DFT results

Within a collision-limit estimate on ωB97M-V//PBE0-D3(BJ), the gas-phase reaction GePh4 → GePh3 + Ph (remark: not checked against measurements) is found to have an upper limit of log10 k∞ (k∞ in s⁻¹) at 200 °C of -21.4, an upper limit of log10 k∞ (k∞ in s⁻¹) at 300 °C of -14.0 and an upper limit of log10 k∞ (k∞ in s⁻¹) at 400 °C of -8.9.
Within a collision-limit estimate on r2SCAN-D4//PBE0-D3(BJ), the gas-phase reaction MgClBr → MgCl + Br (remark: not checked against measurements) is found to have an upper limit of log10 k∞ (k∞ in s⁻¹) at 200 °C of -27.5, an upper limit of log10 k∞ (k∞ in s⁻¹) at 300 °C of -19.9 and an upper limit of log10 k∞ (k∞ in s⁻¹) at 400 °C of -14.5.
Within a collision-limit estimate on CCSD(T)//PBE0-D3(BJ), the gas-phase reaction Hf(NiPr2)(OMe)3 → Hf(OMe)3 + NiPr2 (remark: not checked against measurements) is found to have an upper limit of log10 k∞ (k∞ in s⁻¹) at 200 °C of -20.3, an upper limit of log10 k∞ (k∞ in s⁻¹) at 300 °C of -12.9 and an upper limit of log10 k∞ (k∞ in s⁻¹) at 400 °C of -7.7.
the gas-phase reaction [La(SMe)3]2 → 2 La(SMe)3 was studied in a collision-limit estimate on ωB97M-V//PBE0-D3(BJ) (remark: not checked against measurements), where its upper limit of log10 k∞ (k∞ in s⁻¹) at 200 °C equals -11.3, its upper limit of log10 k∞ (k∞ in s⁻¹) at 300 °C equals -6.0 and its upper limit of log10 k∞ (k∞ in s⁻¹) at 400 °C equals -2.3.
Within a collision-limit estimate on ωB97M(2)//PBE0-D3(BJ), the gas-phase reaction InMe2(OH) → InMe(OH) + Me (remark: not checked against measurements) is found to have an upper limit of log10 k∞ (k∞ in s⁻¹) at 200 °C of -11.0, an upper limit of log10 k∞ (k∞ in s⁻¹) at 300 °C of -5.9 and an upper limit of log10 k∞ (k∞ in s⁻¹) at 400 °C of -2.3.
the gas-phase reaction WMeCl5 → WCl5 + Me was studied in a collision-limit estimate on ωB97M-V//PBE0-D3(BJ) (remark: not checked against measurements; spin-orbit coupling is treated only roughly), where its upper limit of log10 k∞ (k∞ in s⁻¹) at 200 °C equals 8.6, its upper limit of log10 k∞ (k∞ in s⁻¹) at 300 °C equals 10.2 and its upper limit of log10 k∞ (k∞ in s⁻¹) at 400 °C equals 11.3.
the gas-phase reaction [ZnCl(OAc)]2 → 2 ZnCl(OAc) was studied in a collision-limit estimate on r2SCAN-D4//PBE0-D3(BJ) (remark: not checked against measurements), where its upper limit of log10 k∞ (k∞ in s⁻¹) at 200 °C equals 6.1, its upper limit of log10 k∞ (k∞ in s⁻¹) at 300 °C equals 8.4 and its upper limit of log10 k∞ (k∞ in s⁻¹) at 400 °C equals 10.0.
Within a collision-limit estimate on CCSD(T)//PBE0-D3(BJ), the gas-phase reaction SiMe3(GeH3) → SiMe3 + GeH3 (remark: not checked against measurements) is found to have an upper limit of log10 k∞ (k∞ in s⁻¹) at 200 °C of -16.7, an upper limit of log10 k∞ (k∞ in s⁻¹) at 300 °C of -10.6 and an upper limit of log10 k∞ (k∞ in s⁻¹) at 400 °C of -6.3.
the gas-phase reaction Cu(acac)(C2Me2) → Cu(acac) + butyne (C2Me2: 2-butyne, acac: acetylacetonato, butyne: 2-butyne) was studied in a collision-limit estimate on ωB97M-V//PBE0-D3(BJ) (remark: not checked against measurements), where its upper limit of log10 k∞ (k∞ in s⁻¹) at 200 °C equals 2.3, its upper limit of log10 k∞ (k∞ in s⁻¹) at 300 °C equals 5.2 and its upper limit of log10 k∞ (k∞ in s⁻¹) at 400 °C equals 7.2.
the gas-phase reaction GeMe3F → GeMe2F + Me was studied in a collision-limit estimate on PBE0-D3(BJ) (remark: not checked against measurements), where its upper limit of log10 k∞ (k∞ in s⁻¹) at 200 °C equals -17.8, its upper limit of log10 k∞ (k∞ in s⁻¹) at 300 °C equals -11.4 and its upper limit of log10 k∞ (k∞ in s⁻¹) at 400 °C equals -6.9.
Within a collision-limit estimate on PBE0-D3(BJ), the gas-phase reaction SI2 → SI + I (remark: not checked against measurements; spin-orbit coupling is treated only roughly) is found to have an upper limit of log10 k∞ (k∞ in s⁻¹) at 200 °C of -1.3, an upper limit of log10 k∞ (k∞ in s⁻¹) at 300 °C of 1.7 and an upper limit of log10 k∞ (k∞ in s⁻¹) at 400 °C of 3.7.
Within a collision-limit estimate on PBE0-D3(BJ), the gas-phase reaction Sn(CF3)Cl3 → Sn(CF3)Cl2 + Cl (remark: not checked against measurements) is found to have an upper limit of log10 k∞ (k∞ in s⁻¹) at 200 °C of -20.8, an upper limit of log10 k∞ (k∞ in s⁻¹) at 300 °C of -14.1 and an upper limit of log10 k∞ (k∞ in s⁻¹) at 400 °C of -9.4.
Within a collision-limit estimate on ωB97M-V//PBE0-D3(BJ), the gas-phase reaction [ZnH(OiPr)]2 → 2 ZnH(OiPr) (remark: not checked against measurements) is found to have an upper limit of log10 k∞ (k∞ in s⁻¹) at 200 °C of 0.2, an upper limit of log10 k∞ (k∞ in s⁻¹) at 300 °C of 3.4 and an upper limit of log10 k∞ (k∞ in s⁻¹) at 400 °C of 5.7.
Within a collision-limit estimate on PBE0-D3(BJ), the gas-phase reaction SiMe2(NMe2)2 → SiMe(NMe2)2 + Me (remark: not checked against measurements) is found to have an upper limit of log10 k∞ (k∞ in s⁻¹) at 200 °C of -21.7, an upper limit of log10 k∞ (k∞ in s⁻¹) at 300 °C of -14.6 and an upper limit of log10 k∞ (k∞ in s⁻¹) at 400 °C of -9.6.
the gas-phase reaction GeMe3(OAc) → GeMe3 + OAc was studied in a collision-limit estimate on ωB97M-V//PBE0-D3(BJ) (remark: not checked against measurements), where its upper limit of log10 k∞ (k∞ in s⁻¹) at 200 °C equals -28.7, its upper limit of log10 k∞ (k∞ in s⁻¹) at 300 °C equals -20.3 and its upper limit of log10 k∞ (k∞ in s⁻¹) at 400 °C equals -14.4.
the gas-phase reaction FeCpMe(CO)2 → FeCp(CO)2 + Me was studied in a collision-limit estimate on PBE0-D3(BJ) (remark: not checked against measurements), where its upper limit of log10 k∞ (k∞ in s⁻¹) at 200 °C equals 0.4, its upper limit of log10 k∞ (k∞ in s⁻¹) at 300 °C equals 3.6 and its upper limit of log10 k∞ (k∞ in s⁻¹) at 400 °C equals 5.9.